crystal & symmetry & case & functional & remark & substitutional energy [eV] \\
\hline
Zn$_{6}$W & Fm-3m, #225 & molybdenum on the tungsten site (Mo$_{W}$), site fraction 1/4 & DFT-HSE06 & - & -0.51 \\
Tl2Te3 & C2/m & Sb substituting for Te (4-fold site), 1 in 18 & DFT-r2SCAN & doubtful & 0.02 \\
triclinic W$_{2}$La$_{2}$O$_{9}$ & - & lead on the lanthanum site (Pb$_{La}$) (site 2 of 2), site fraction 1/4 & rev-vdW-DF2 & doubtful: it includes the strain energy of another functional's geometry & 7.90 \\
NiAs-type SnCu & P63/mmc & Mo substituting for Sn, 1 in 16 & DFT-PBEsol & - & 3.09 \\
Al$_{3}$Cr & I4/mmm, #139 & tungsten on the chromium site (W$_{Cr}$), site fraction 1/8 & DFT (LDA) & doubtful: it includes the strain energy of another functional's geometry & -0.14 \\
Y$_{8}$P$_{3}$Se$_{4}$S & R-3m, #166 & scandium on the yttrium site (Sc$_{Y}$) (next to 2 P, 1 S and 3 Se), site fraction 1/16 & PET-OMAD-S (machine-learned potential) & - & 0.43 \\
zincblende zinc telluride & - & zirconium on the zinc site (Zr$_{Zn}$), site fraction 1/16 & PET-OMat-S (machine-learned potential) & - & 1.20 \\
half-Heusler PtTiGe & F-43m, #216 & tantalum on the titanium site (Ta$_{Ti}$), site fraction 1/8 & LAK & doubtful: it includes the strain energy of another functional's geometry & 1.84 \\
stannite Cu2ZnGeS4 & I-42m & B substituting for Cu, 1 in 8 & PET-OMat-S (machine-learned potential) & - & 2.51 \\
Sc7Cl12 & R-3 & Y substituting for Sc (6-fold site), 1 in 14 & DFT-PBEsol & - & -0.14 \\
A15 PtV$_{3}$ & Pm-3n, #223 & palladium on the vanadium site (Pd$_{V}$), site fraction 1/24 & DFT-r2SCAN & - & 0.34 \\
In$_{2}$Mg$_{5}$Sr & Immm, #71 & germanium on the indium site (Ge$_{In}$), site fraction 1/6 & DFT-PBEsol & - & -0.43 \\